Calculated properties

* NH3-induced splitting of GeH2(SiH3)-SiH3 (SiGe model cluster) at its Ge–Si bond under aqueous conditions, 3 additional explicit water molecules, 1 M etchant, direct pathway without adduct formation: r²SCAN-D4/SMD//B3LYP-D4 (remark: this method missed its lab check; ωB97M-V's barriers for Ge and SiGe are far above those from measured etch rates) activation free energy at 25 °C (largest rise from the reactants or any earlier minimum) 172.7 kJ/mol, log10 of the reaction rate per bond in 1/s from the Eyring equation at 25 °C with 1 M etchant -17.5